{"compound": "Ba2LuNbO6 (barium lutetium niobium oxide)", "space_group": "I4/m, #87", "method": "r²SCANh", "calculated energy band gap [eV]": 4.41}
{"compound": "TiBAsO6", "space_group": "C2, #5", "method": "HSE06", "calculated energy band gap [eV]": 4.60}
{"compound": "LiGaH4", "space_group": "I41/amd", "method": "HSE06", "calculated energy band gap [eV]": 4.89}
{"compound": "Rb2ScF5 (rubidium scandium fluoride)", "space_group": "P4/mmm, #123", "method": "HSE06", "calculated energy band gap [eV]": 8.45}
{"compound": "Lu3InSe6 (lutetium indium selenide)", "space_group": "P2_1/m, #11", "method": "HSE06", "calculated energy band gap [eV]": 1.58}
{"compound": "Fe3W7N12 (iron tungsten nitride)", "space_group": "C2/m, #12", "method": "PBEsol", "calculated energy band gap [eV]": 0.00}
{"compound": "SrAg5 intermetallic", "space_group": "P6/mmm, #191", "method": "PBE", "calculated energy band gap [eV]": 0.00}
{"compound": "KMgP", "space_group": "P4/nmm", "method": "DD-r²SCANH", "calculated energy band gap [eV]": 3.15}
{"compound": "Pt2Ge3Ir2S5", "space_group": "P1, #1", "method": "HSE06", "calculated energy band gap [eV]": 0.65}
{"compound": "tetragonal YLiO2", "method": "HSE06", "calculated energy band gap [eV]": 6.05}
{"compound": "K2PdBr2Cl2", "space_group": "C2", "method": "an optimally tuned hybrid with spin-orbit coupling", "calculated energy band gap [eV]": 4.99}
{"compound": "Mn3Co3As2S", "space_group": "P-62m", "method": "PBE", "calculated energy band gap [eV]": 0.00}
{"compound": "RbOH·2H2O", "space_group": "P4mm, #99", "method": "r²SCAN+rVV10", "calculated energy band gap [eV]": 5.42}
{"compound": "Cs2SrH4", "space_group": "I4/mmm", "method": "HSE06", "calculated energy band gap [eV]": 3.85}
{"compound": "RbK3Pt2C4 (rubidium potassium platinum carbide)", "space_group": "P-3m1, #164", "method": "HSE06", "calculated energy band gap [eV]": 1.67}
{"compound": "FrLaS2 (francium lanthanum sulfide)", "space_group": "R-3m, #166", "method": "HSE06", "calculated energy band gap [eV]": 3.28}
{"compound": "SBrF6B", "space_group": "P-1, #2", "method": "r²SCAN+D4", "calculated energy band gap [eV]": 4.59}
{"compound": "ScUO4 (scandium uranium oxide)", "space_group": "Ibam, #72", "method": "r²SCAN", "calculated energy band gap [eV]": 0.92}
{"compound": "MgZrN2 (magnesium zirconium nitride)", "space_group": "P3m1, #156", "method": "r²SCAN", "calculated energy band gap [eV]": 2.64}
{"compound": "LuKP2S6", "space_group": "P2_1, #4", "method": "r²SCAN", "calculated energy band gap [eV]": 3.05}
{"compound": "RbOH·H2O", "space_group": "Cmc2_1, #36", "method": "HSE06", "calculated energy band gap [eV]": 6.14}
{"compound": "MgRa2TeO6", "space_group": "R-3m, #166", "method": "HSE06", "calculated energy band gap [eV]": 4.50}
{"compound": "CsCrS2 (cesium chromium sulfide)", "space_group": "P-1, #2", "method": "HSE06", "calculated energy band gap [eV]": 1.46}
{"compound": "AgUVO6", "space_group": "P21/c", "method": "r²SCAN+U", "calculated energy band gap [eV]": 2.02}
{"compound": "LuAsO4", "space_group": "I4_1/a, #88", "method": "r²SCANh", "calculated energy band gap [eV]": 5.73}
{"compound": "HfO2", "space_group": "P42/nmc", "method": "HSE06", "calculated energy band gap [eV]": 6.35, "measured": "HfO2 (phase not stated): band gap = 5.8 eV (approximate value)"}
{"compound": "MgMnFe4O8 (magnesium manganese iron oxide)", "space_group": "C2/m, #12", "method": "r²SCAN+U", "calculated energy band gap [eV]": 0.52}
{"compound": "ThZrI8 (thorium zirconium iodide)", "space_group": "I-4, #82", "method": "HSE06", "calculated energy band gap [eV]": 1.76}
{"compound": "Rb4CdAs2", "space_group": "R-3m", "method": "HSE06", "calculated energy band gap [eV]": 1.14}
{"compound": "HgHfN2 (mercury hafnium nitride)", "space_group": "R-3m, #166", "method": "HSE06", "calculated energy band gap [eV]": 1.47}
{"compound": "Co2AsO4F", "space_group": "I4_1/amd, #141", "method": "r²SCAN", "calculated energy band gap [eV]": 1.68}
{"compound": "MgIn2Se4", "space_group": "R-3m", "method": "r²SCAN", "calculated energy band gap [eV]": 0.87}